Simulation summary

InGaZnO4 in the amorphous state, Zn atom (bonded to 5 O; to 6 O without the defect; 2.35 Å from the defect) at an O vacancy (charge +2; the missing O was bonded to 1 In, 2 Ga and 1 Zn; nearest metals In at 2.3 Å, Zn at 2.3 Å, Ga at 2.4 Å, Ga at 2.7 Å and Ga at 2.9 Å) | r2SCAN meta-GGA (remark: such values missed their lab check; a learned potential made the glass; includes a lasting rearrangement of the glass) | QCC C_Q for Zn-67 15.7 MHz | quadrupolar asymmetry 0.25
amorphous In-Ga-Zn oxide (In:Ga:Zn = 2:1:1), Zn atom (bonded to 4 O; 3.68 Å from the defect) at an O vacancy holding two H (charge +2; as one H on metal and a hydroxyl; the missing O was bonded to 4 In; nearest metals In at 2.0 Å, In at 2.3 Å, In at 2.4 Å, In at 2.7 Å and In at 3.6 Å) | r2SCAN meta-GGA (remark: such values missed their lab check; a learned potential made the glass) | QCC C_Q for Zn-67 -15.0 MHz | quadrupolar asymmetry 0.83
amorphous indium zinc oxide with an atomic In:Zn ratio of 1:3, Zn atom (neighbours O at 1.95, 1.97 and 2.07 Å; H at 1.71 Å; nearest metal Zn at 2.94 Å; 1.71 Å from the defect) at an O vacancy holding two H (charge 0; as two H on metals; the missing O was bonded to 3 In and 1 Zn; nearest metals In at 2.1 Å, Zn at 2.1 Å, In at 2.2 Å, In at 2.6 Å and Zn at 2.9 Å) | LAK on r²SCAN geometries (remark: such values missed their lab check; a learned potential made the glass; the sign means little, as η is near 1) | QCC C_Q for Zn-67 -21.0 MHz | quadrupolar asymmetry 0.89
amorphous In-Ga-Zn oxide (In:Ga:Zn = 1:2:1), Zn atom (bonded to 4 O; 2.58 Å from the defect) at interstitial H (charge -1; as a hydroxyl; nearest metals Zn at 2.4 Å, Ga at 2.5 Å, Zn at 2.6 Å, Ga at 2.7 Å and Zn at 2.7 Å) | r2SCAN meta-GGA (remark: such values missed their lab check; a learned potential made the glass; it may ionize in a larger cell; metals trap two of the electrons, and in HSE06 such forms are almost never as stable as charge +1; the sign means little, as η is near 1) | QCC C_Q for Zn-67 -22.0 MHz | quadrupolar asymmetry 0.96
amorphous gallium zinc oxide with an atomic Ga:Zn ratio of 1:1, Zn atom (bonded to 4 O; to 5 O without the defect; 2.61 Å from the defect) at interstitial H (charge +1; as a hydroxyl; nearest metals Ga at 2.4 Å, Ga at 2.6 Å, Zn at 2.6 Å, Zn at 2.6 Å and Zn at 2.6 Å) | LAK on r²SCAN geometries (remark: such values missed their lab check; a learned potential made the glass; includes a lasting rearrangement of the glass) | QCC C_Q for Zn-67 33.0 MHz
amorphous InGaZnO_x (In/Ga/Zn molar ratio 1/1/4), Zn atom (bonded to 4 O at 1.94 to 2.12 Å), defect-free, quenched sample 3 | LAK on r²SCAN geometries (remark: such values missed their lab check; a learned potential made the glass) | QCC C_Q for Zn-67 -18.4 MHz
amorphous InGaZnO_x (In/Ga/Zn molar ratio 2/1/2), Zn atom (bonded to 4 O; 3.81 Å from the defect) at an O vacancy holding one H (charge +1; as H on metal; the missing O was bonded to 1 In, 1 Ga and 1 Zn; nearest metals Ga at 1.8 Å, Zn at 1.9 Å, In at 2.2 Å, In at 3.5 Å and Ga at 3.5 Å) | r2SCAN meta-GGA (remark: such values missed their lab check; a learned potential made the glass; the sign means little, as η is near 1) | QCC C_Q for Zn-67 13.1 MHz | quadrupolar asymmetry 0.93
amorphous indium zinc oxide with an atomic In:Zn ratio of 5:1, Zn atom (bonded to 4 O; 3.99 Å from the defect) at an O vacancy holding one H (charge -1; as H on metal; the missing O was bonded to 3 In; nearest metals In at 1.9 Å, In at 2.0 Å, In at 2.4 Å, In at 2.7 Å and Zn at 4.0 Å) | LAK on r²SCAN geometries (remark: such values missed their lab check; a learned potential made the glass; the structure isn't a minimum in HSE06; it may ionize in a larger cell; metals trap two of the electrons, and in HSE06 such forms are almost never as stable as charge +1) | QCC C_Q for Zn-67 -18.9 MHz
amorphous InGaZnO_x (In/Ga/Zn molar ratio 5/1/6), Zn atom (bonded to 4 O; 2.55 Å from the defect) at an O vacancy holding two H (charge +2; as one H on metal and a hydroxyl; the missing O was bonded to 2 In and 1 Ga; nearest metals Ga at 1.7 Å, In at 2.1 Å, Zn at 3.2 Å, In at 3.3 Å and Zn at 3.4 Å) | r2SCAN meta-GGA (remark: such values missed their lab check; a learned potential made the glass) | QCC C_Q for Zn-67 11.7 MHz | quadrupolar asymmetry 0.52
amorphous InGaZnO_x (In/Ga/Zn molar ratio 1/1/2), Zn atom (bonded to 5 O at 2.05 to 2.10 Å), defect-free, quenched sample 6 | HSE06 on r²SCAN geometries (remark: such values missed their lab check; a learned potential made the glass) | QCC C_Q for Zn-67 19.0 MHz
amorphous In-Zn oxide (In:Zn = 1:1), Zn atom (neighbours O at 1.89, 1.93 and 1.99 Å; H at 1.66 Å; nearest metal Zn at 2.95 Å; 1.66 Å from the defect) at interstitial H (charge -1; as H on metal; nearest metals Zn at 1.7 Å, In at 1.9 Å, Zn at 2.5 Å, Zn at 3.2 Å and In at 3.3 Å) | HSE06 on r²SCAN geometries (remark: such values missed their lab check; a learned potential made the glass; usually not the lowest form at this charge) | QCC C_Q for Zn-67 20.8 MHz | quadrupolar asymmetry 0.47
amorphous In-Zn oxide (In:Zn = 2:1), Zn atom (bonded to 4 O at 1.92 to 2.05 Å), defect-free, quenched sample 1 | r²SCAN with semicore states (remark: such values missed their lab check; a learned potential made the glass) | QCC C_Q for Zn-67 -19.1 MHz